Simulation summary

BaCuAs (P-6m2) / r2SCAN + spin-orbit coupling (remark: The undoped crystal's own electrons and holes change the coefficient by 10 μV/K or more up to 10¹⁸ per cm³ at 300 K, up to 10¹⁹ at 600 K and up to 10²⁰ at 900 K, and the second set's often at heavier doping and lower temperature too. Those values hang on the gap, and on giving electrons and holes the same relaxation time. r2SCAN usually makes a gap too narrow. HSE06 gives these bands a gap of 0.55 eV) / undoped Seebeck coefficient at 300 K in the density-of-states scattering model 220 uV/K / undoped Seebeck coefficient at 600 K in the density-of-states scattering model 142 uV/K / undoped Seebeck coefficient at 900 K in the density-of-states scattering model 117 uV/K
RhPS4 (#2) / r2SCAN + spin-orbit coupling (remark: The undoped crystal's own electrons and holes change the coefficient by 10 μV/K or more up to 10¹⁸ per cm³ at 900 K, and the second set's often at heavier doping and lower temperature too. Those values hang on the gap, and on giving electrons and holes the same relaxation time. r2SCAN usually makes a gap too narrow. HSE06 gives these bands a gap of 2.11 eV) / undoped Seebeck coefficient at 900 K in the density-of-states scattering model -149 uV/K
HfGeTe4 (#36) / r2SCAN + spin-orbit coupling (remark: The undoped crystal's own electrons and holes change the coefficient by 10 μV/K or more up to 10¹⁸ per cm³ at 600 K and up to 10¹⁹ at 900 K, and the second set's often at heavier doping and lower temperature too. Those values hang on the gap, and on giving electrons and holes the same relaxation time. r2SCAN usually makes a gap too narrow. HSE06 gives these bands a gap of 0.64 eV) / undoped Seebeck coefficient at 300 K in the density-of-states scattering model 361 uV/K / undoped Seebeck coefficient at 600 K in the density-of-states scattering model 205 uV/K / undoped Seebeck coefficient at 900 K in the density-of-states scattering model 140 uV/K
CuGeON (#26) / r2SCAN + spin-orbit coupling (remark: The undoped crystal's own electrons and holes change the coefficient by 10 μV/K or more up to 10¹⁸ per cm³ at 900 K, and the second set's often at heavier doping and lower temperature too. Those values hang on the gap, and on giving electrons and holes the same relaxation time. r2SCAN usually makes a gap too narrow. HSE06 gives these bands a gap of 2.30 eV) / undoped Seebeck coefficient at 600 K in the density-of-states scattering model -912 uV/K / undoped Seebeck coefficient at 900 K in the density-of-states scattering model -620 uV/K
TaAs2 (#12) / r2SCAN + spin-orbit coupling (remark: The undoped crystal's own electrons and holes change the coefficient by 10 μV/K or more up to 10²⁰ per cm³ at 300 K, up to 10²⁰ at 600 K and up to 10²¹ at 900 K, and the second set's often at heavier doping and lower temperature too. Those values, of which some even have their sign reversed, hang on the overlap, and on giving electrons and holes the same relaxation time. r2SCAN can close a real gap. HSE06 gives these bands no gap) / undoped Seebeck coefficient at 300 K in the density-of-states scattering model -58 uV/K / undoped Seebeck coefficient at 600 K in the density-of-states scattering model -51 uV/K / undoped Seebeck coefficient at 900 K in the density-of-states scattering model -43 uV/K
ordered Hg0.5Cd0.5Te (#160) / r2SCAN + spin-orbit coupling (remark: The undoped crystal's own electrons and holes change the coefficient by 10 μV/K or more up to 10¹⁹ per cm³ at 300 K, up to 10¹⁹ at 600 K and up to 10²⁰ at 900 K, and the second set's often at heavier doping and lower temperature too. Those values, of which some even have their sign reversed, hang on the gap, and on giving electrons and holes the same relaxation time. r2SCAN can close a real gap. HSE06 gives these bands a gap of 0.32 eV) / undoped Seebeck coefficient at 300 K in the density-of-states scattering model -29 uV/K / undoped Seebeck coefficient at 600 K in the density-of-states scattering model -18 uV/K / undoped Seebeck coefficient at 900 K in the density-of-states scattering model -20 uV/K
AlZnON (#26) / r2SCAN + spin-orbit coupling / undoped Seebeck coefficient at 900 K in the density-of-states scattering model -877 uV/K
ordered AgIn0.5Ga0.5TeSe (#5) / HSE06 + spin-orbit coupling / undoped Seebeck coefficient at 600 K in the density-of-states scattering model -836 uV/K / undoped Seebeck coefficient at 900 K in the density-of-states scattering model -554 uV/K
Ag2CO3 (#11) / r2SCAN + spin-orbit coupling (remark: The undoped crystal's own electrons and holes change the coefficient by 10 μV/K or more up to 10¹⁸ per cm³ at 600 K and up to 10¹⁹ at 900 K, and the second set's often at heavier doping and lower temperature too. Those values hang on the gap, and on giving electrons and holes the same relaxation time. r2SCAN usually makes a gap too narrow. HSE06 gives these bands a gap of 1.87 eV) / undoped Seebeck coefficient at 600 K in the density-of-states scattering model -617 uV/K / undoped Seebeck coefficient at 900 K in the density-of-states scattering model -427 uV/K
PbSe3 (#11) / r2SCAN + spin-orbit coupling (remark: The undoped crystal's own electrons and holes change the coefficient by 10 μV/K or more up to 10¹⁸ per cm³ at 300 K, up to 10¹⁹ at 600 K and up to 10²⁰ at 900 K, and the second set's often at heavier doping and lower temperature too. Those values hang on the gap, and on giving electrons and holes the same relaxation time. r2SCAN usually makes a gap too narrow. HSE06 gives these bands a gap of 0.39 eV) / undoped Seebeck coefficient at 300 K in the density-of-states scattering model -255 uV/K / undoped Seebeck coefficient at 600 K in the density-of-states scattering model -117 uV/K / undoped Seebeck coefficient at 900 K in the density-of-states scattering model -43 uV/K
CuCdAlS3 (Cm) / r2SCAN + spin-orbit coupling (remark: The undoped crystal's own electrons and holes change the coefficient by 10 μV/K or more up to 10¹⁸ per cm³ at 900 K, and the second set's often at heavier doping and lower temperature too. Those values hang on the gap, and on giving electrons and holes the same relaxation time. r2SCAN usually makes a gap too narrow. HSE06 gives these bands a gap of 1.93 eV) / undoped Seebeck coefficient at 600 K in the density-of-states scattering model -875 uV/K / undoped Seebeck coefficient at 900 K in the density-of-states scattering model -580 uV/K
mixed-valence perovskite AuCsBr3 / r2SCAN + spin-orbit coupling (remark: The undoped crystal's own electrons and holes change the coefficient by 10 μV/K or more up to 10¹⁹ per cm³ at 600 K and up to 10¹⁹ at 900 K, and the second set's often at heavier doping and lower temperature too. Those values hang on the gap, and on giving electrons and holes the same relaxation time. r2SCAN usually makes a gap too narrow. HSE06 gives these bands a gap of 0.72 eV) / undoped Seebeck coefficient at 300 K in the density-of-states scattering model 233 uV/K / undoped Seebeck coefficient at 600 K in the density-of-states scattering model 36 uV/K / undoped Seebeck coefficient at 900 K in the density-of-states scattering model -15 uV/K
AuBiOS (#12) / HSE06 + spin-orbit coupling / undoped Seebeck coefficient at 300 K in the density-of-states scattering model -88 uV/K / undoped Seebeck coefficient at 600 K in the density-of-states scattering model -83 uV/K / undoped Seebeck coefficient at 900 K in the density-of-states scattering model -79 uV/K
ordered GeSe0.5S0.5 (#26) / r2SCAN + spin-orbit coupling (remark: The undoped crystal's own electrons and holes change the coefficient by 10 μV/K or more up to 10¹⁸ per cm³ at 900 K, and the second set's often at heavier doping and lower temperature too. Those values hang on the gap, and on giving electrons and holes the same relaxation time. r2SCAN usually makes a gap too narrow. HSE06 gives these bands a gap of 1.51 eV) / undoped Seebeck coefficient at 600 K in the density-of-states scattering model -725 uV/K / undoped Seebeck coefficient at 900 K in the density-of-states scattering model -460 uV/K
LaSrAsTe (#160) / HSE06 + spin-orbit coupling / undoped Seebeck coefficient at 600 K in the density-of-states scattering model 195 uV/K / undoped Seebeck coefficient at 900 K in the density-of-states scattering model 11 uV/K
Al2GaAs3 (#9) / r2SCAN + spin-orbit coupling / undoped Seebeck coefficient at 900 K in the density-of-states scattering model -241 uV/K
Zr2Pd2InSb (I-42d) / r2SCAN + spin-orbit coupling (remark: The undoped crystal's own electrons and holes change the coefficient by 10 μV/K or more up to 10¹⁹ per cm³ at 600 K and up to 10²⁰ at 900 K, and the second set's often at heavier doping and lower temperature too. Those values, of which some even have their sign reversed, hang on the gap, and on giving electrons and holes the same relaxation time. HSE06 gives these bands a gap of 0.63 eV) / undoped Seebeck coefficient at 300 K in the density-of-states scattering model -493 uV/K / undoped Seebeck coefficient at 600 K in the density-of-states scattering model -340 uV/K / undoped Seebeck coefficient at 900 K in the density-of-states scattering model -272 uV/K
RhScMgO4 (#74) / r2SCAN + spin-orbit coupling / undoped Seebeck coefficient at 900 K in the density-of-states scattering model -671 uV/K
majindeite (Mo3Mg2O8) / HSE06 + spin-orbit coupling / undoped Seebeck coefficient at 900 K in the density-of-states scattering model -582 uV/K
Bi2ZnCaSr (#36) / r2SCAN + spin-orbit coupling (remark: The undoped crystal's own electrons and holes change the coefficient by 10 μV/K or more up to 10¹⁹ per cm³ at 300 K, up to 10²⁰ at 600 K and up to 10²⁰ at 900 K, and the second set's often at heavier doping and lower temperature too. Those values, of which some even have their sign reversed, hang on the overlap, and on giving electrons and holes the same relaxation time. r2SCAN can close a real gap. HSE06 gives these bands no gap) / undoped Seebeck coefficient at 300 K in the density-of-states scattering model -4 uV/K / undoped Seebeck coefficient at 600 K in the density-of-states scattering model -5 uV/K / undoped Seebeck coefficient at 900 K in the density-of-states scattering model -2 uV/K
L12 PbPt3 (#221) / r2SCAN + spin-orbit coupling (remark: The undoped crystal's own electrons and holes change the coefficient by 10 μV/K or more up to 10²¹ per cm³ at 300 K, up to 10²¹ at 600 K and up to 10²¹ at 900 K, and the second set's often at heavier doping and lower temperature too. Those values hang on the overlap, and on giving electrons and holes the same relaxation time. HSE06 gives these bands no gap) / undoped Seebeck coefficient at 300 K in the density-of-states scattering model -63 uV/K / undoped Seebeck coefficient at 600 K in the density-of-states scattering model -82 uV/K / undoped Seebeck coefficient at 900 K in the density-of-states scattering model -75 uV/K
MgTa2N4 (Cmcm) / HSE06 + spin-orbit coupling / undoped Seebeck coefficient at 600 K in the density-of-states scattering model 510 uV/K / undoped Seebeck coefficient at 900 K in the density-of-states scattering model 139 uV/K
BiLaOSe2 (#129) / r2SCAN + spin-orbit coupling (remark: The undoped crystal's own electrons and holes change the coefficient by 10 μV/K or more up to 10¹⁹ per cm³ at 600 K and up to 10²⁰ at 900 K, and the second set's often at heavier doping and lower temperature too. Those values, of which some even have their sign reversed, hang on the gap, and on giving electrons and holes the same relaxation time. r2SCAN usually makes a gap too narrow. HSE06 gives these bands a gap of 0.44 eV) / undoped Seebeck coefficient at 300 K in the density-of-states scattering model -388 uV/K / undoped Seebeck coefficient at 600 K in the density-of-states scattering model -247 uV/K / undoped Seebeck coefficient at 900 K in the density-of-states scattering model -203 uV/K
In2SiTe6 (#15) / r2SCAN + spin-orbit coupling (remark: The undoped crystal's own electrons and holes change the coefficient by 10 μV/K or more up to 10¹⁹ per cm³ at 900 K, and the second set's often at heavier doping and lower temperature too. Those values, of which some even have their sign reversed, hang on the gap, and on giving electrons and holes the same relaxation time. r2SCAN usually makes a gap too narrow. HSE06 gives these bands a gap of 1.22 eV) / undoped Seebeck coefficient at 600 K in the density-of-states scattering model -522 uV/K / undoped Seebeck coefficient at 900 K in the density-of-states scattering model -338 uV/K